Simulation summary

Ca3Fe3N5 (space group P-1), (100) surface, ending in N over Ca, from the bulk band edges / HSE / ionization potential 3.59 eV
YScS3 (space group Pnma, orthorhombic), (121) face, top layer S, then 2 S, from the bulk band edges / r²SCAN / ionization potential 6.18 eV